Calculated properties

Formula & Symmetry & System & Method & Share of the heat-carrying phonons' scattering that is by four-phonon collisions at 300 K by the Boltzmann equation in PBEsol [%] & Free path beyond which half of the heat is carried at 300 K by the Boltzmann equation in PBEsol [nm] \\
\hline
GdLuO$_2$(O$_2$) & Cm & temperature: 300 & DFT (PBEsol) & 3.7 & 46.9 \\